First-principles data

r2SCAN+rVV10 on rescaled r2SCAN geometries predicts that a boron interstitial defect in tetragonal WSi₂ (tungsten disilicide) (I4/mmm) (lowest-energy site, B coordinated by 4 Si and 4 W, B from B₂H₆ with H₂ as by-product) (remark: not checked against measurements) has an energy of solution ΔE_sol (ZPE not included) of 2.80 eV and a ΔE_sol (with r2SCAN ZPE correction) of 2.47 eV.